Computed values

| Formula | Symmetry | System | Functional | Calculated band-gap energy [eV] |
|---|---|---|---|---|
| SrCu2SiAs | I4mm | with the lattice vectors of SrPd2SiAs | optB88-vdW | 0.00 |